DFT results

Task: estimate the the learned potential PET-MAD, at its own relaxed structure and not DFT's result for RhBe₃Zn₂ in R-3m, No. 166.
Answer: equilibrium volume predicted by a machine-learned interatomic potential 11.01 Å3/atom, E_f (MLIP energies, MLIP-relaxed geometries) -0.258 eV atom⁻¹ and formation energy with respect to competing phases, with relaxations and energies from the same ML interatomic potential 115 meV atom⁻¹